Calculated properties

Task: estimate the optB86b-vdW result for the (11-20) surface of Pd2AsTe (P-6m2) (6.0 Å film) (remark: doubtful: it includes the strain energy of another functional's geometry).
Answer: surface energy 0.81 J/m2

Task: estimate the SOGGA result for phosphorus on the oxygen site (site 2 of 3) in CaSeO3 (P2_1/c) (1 in 24).
Answer: net spin moment of the cell 1 μB and largest spin moment on one atom 0.329 μB

Q: What does PBEsol give for a Ce2N2Se(10-11) slab (P-3m1) (9.1 Å film)?
A: The electron affinity is 1.86 eV.

Task: estimate the vdW-DF-cx result for a neutral Al vacancy (next to 8 Cu) in RuNiCu8Al2 (P3m1) (36-atom cell).
Answer: density of states within about 0.4 eV of the Fermi level 0.573 states/eV per atom

Task: estimate the PET-OMAD-S (machine-learned potential) result for Lu2MgGe2 (P4/mbm).
Answer: formation energy -0.75 eV/atom

Task: estimate the evGW0@r2SCAN result for SrB2MnO6 (R-3).
Answer: theoretical widest gap near the Fermi level 4.776 eV and theoretical gap between filled and empty levels 4.776 eV

Q: What does LDA give for IrLi2Na2O4 (C2/m) (remark: doubtful: it includes the strain energy of another functional's geometry)?
A: The formation energy is -1.73 eV/atom.

Q: What does Stillinger-Weber (force field) give for Cd4ZnHgS4Se2 (Cm)?
A: The transverse speed of sound in a polycrystal is 2.501 km/s and the elastic Debye temperature is 283.4 K.

Q: What does HSE06 give for a neutral K-on-Na antisite (site 2 of 2) in KNa2AsI6 (R3) (40-atom cell)?
A: The theoretical widest gap near the Fermi level is 3.360 eV and the theoretical gap between filled and empty levels is 3.360 eV.

Task: estimate the PBEsol result for Ir2LaMg4 (P4_2/mnm).
Answer: elastic constant C33 111.6 GPa, elastic constant C44 46.53 GPa, Poisson's ratio (Hill average) 0.328, longitudinal speed of sound in a polycrystal 4.042 km/s, transverse speed of sound in a polycrystal 2.047 km/s and elastic Debye temperature 251.3 K

Q: What does MGGAC give for AlB2-type HfB2?
A: The density of states within about 0.4 eV of the Fermi level is 0.094 states/eV per atom.

Task: estimate the HSE06 result for germanium on the oxygen site in WBaO4 (C2/c) (1 in 16).
Answer: theoretical widest gap near the Fermi level 2.002 eV and theoretical gap between filled and empty levels 1.843 eV

Q: What does PBEsol give for a Pt2Co5(100) slab (C2/m) (8.0 Å film)?
A: The magnetic moment is 1.43 μB/atom.

Task: estimate the MACE-MPA-0 (machine-learned potential) result for lithium on the nickel site in NiPt2Co3Fe2 (C2) (1 in 4).
Answer: substitution energy 0.03 eV

Q: What does PBEsol give for CePd2Al3In5 (Cm)?
A: The mean distance from Al to its 7 nearest neighbours is 2.830 Å and the mean distance from In to its 7 nearest neighbours is 2.891 Å.

Q: What does r2SCAN give for the (001) surface of YNiIn2 (Cmcm) (3.6 Å film)?
A: The surface energy is 1.38 J/m2.

Task: estimate the HSE06 result for Sr substituting for Ca (15-fold site) in Ca2Ni12P7 (P-6) (1 in 4).
Answer: density of states within about 0.4 eV of the Fermi level 0.391 states/eV per atom

Task: estimate the MACE-MPA-0 (machine-learned potential) result for a neutral O interstitial in ZnO (P3m1) (30-atom cell, O-rich).
Answer: formation energy 1.61 eV

Task: estimate the HISS result for a Sn2MoO6(001) slab (P4_2/mnm) (14.6 Å film).
Answer: largest spin moment on one atom 1.299 μB

Q: What does HSE06 give for sulfur on the oxygen site (site 1 of 2) in InNa5O4 (Pmmn) (1 in 16) (remark: doubtful: it includes the strain energy of another functional's geometry)?
A: The substitution energy is 1.26 eV.

Q: What does PBEsol give for palladium on the gold site in Ga2AuPt (P-3m1) (1 in 9)?
A: The substitution energy is -0.66 eV.

Task: estimate the PBEsol result for a neutral Nb-on-As antisite (next to 6 Nb) in TaNb7As3P5 (C2) (32-atom cell, from the pure elements).
Answer: formation energy 4.41 eV

Task: estimate the r2SCAN result for a Bi2La3Se(10-10) slab (P-3m1) (7.8 Å film).
Answer: surface energy 1.18 J/m2

Q: What does PBE0 give for In2AlSi3C3N3 (P31m)?
A: The energy of mixing from AlSiCN and InSiCN in the P3m1 structure is -11.53 meV/atom.